Formula  Space group  System  Functional  Remark  Result
Al<sub>4</sub>B<sub>2</sub>P<sub>5</sub>Sb  P3m1  -  PET-OMat-S (machine-learned potential)  -  formation energy -0.2 eV/atom
LuAlB<sub>2</sub>O<sub>6</sub>  R-3  +1.6% isotropic strain within the (0001) plane  HSE06  -  calculated minimum direct band gap 7.776 eV; median of the optical transition energies 13.88 eV; elastic strain energy 6.187 meV atom⁻¹; mean in-plane stress (negative in compression) 6.721 GPa
In4AsSb3  Fmm2  -  WC  doubtful: it includes the strain energy of another functional's geometry  relative energy E<sub>rel</sub> (reference: Pmm2 ordering) -1.768 meV atom⁻¹
ordered Zn<sub>0.2</sub>Cd<sub>0.8</sub>S<sub>0.8</sub>Se<sub>0.2</sub>  P1  -  r2SCAN  -  atomic volume 25 A^3/atom